[transition-state theory on r2SCAN+rVV10] bare (111) face of platinum, reaction [C4H9S]* + Ru(tmm)(CO)3 → [C4H9S]Ru(tmm)(CO)2* + CO (Ru(tmm)(CO)3 = tricarbonyl(trimethylenemethane)ruthenium) at a full inhibitor layer of butanethiol (bound by BuSH → C4H9S* + ½ H2; 5.4 per nm²), 1.67 nm² cell, gas at 10 Pa (remark: not checked against measurements; from a constrained structure, not a true saddle; the final products' energy is unknown; with estimated vibrations): log10 of the net rate per site in s⁻¹, ignoring competing reactions (150 °C) = -56.3, log10 of the net rate per site in s⁻¹, ignoring competing reactions (250 °C) = -45.9, log10 of the net rate per site in s⁻¹, ignoring competing reactions (350 °C) = -38.8
[DFT-LDA] polar orthorhombic (Pca21) Hf0.5Zr0.5O2 with La on 3.12% of the cation sites, Gd on 3.12% of the cation sites and compensating vacancies on 1.56% of the O sites, stress-free, one quasi-random Hf15Zr15LaGdO63 cell (remark: not checked against measurements): mean optical permittivity = 5.29